DFT results

r²SCAN gives a substitutional Ca impurity at the Ga site complexed with a substitutional B impurity at the Ga site in gallium nitride (charge 0, Cs symmetry, local vibrational mode: the highest of 9, mainly a stretch of N-B) a ¹¹B→¹⁰B isotope shift of the harmonic frequency for the defect's B atom of 34.2 1/cm and an isotopic shift in harmonic frequency on replacing ¹⁴N with ¹⁵N at a site 1.44 Å from the defect's B of -13.4 1/cm.
r²SCAN predicts that a N interstitial defect complexed with a Si-on-C antisite in 4H-silicon carbide in P63mc (4H polytype, charge +1, C1 symmetry, local vibrational mode: the 2nd highest of 5, in a phonon gap) (remark: its lab check passed, but had no case like this) has a ²⁸Si→³⁰Si isotope shift of the harmonic frequency for the defect's Si atom of -2.4 1/cm and a harmonic wavenumber shift on replacing ¹²C with ¹³C at a neighboring site 2.10 Å from the defect Si atom of -5.0 1/cm.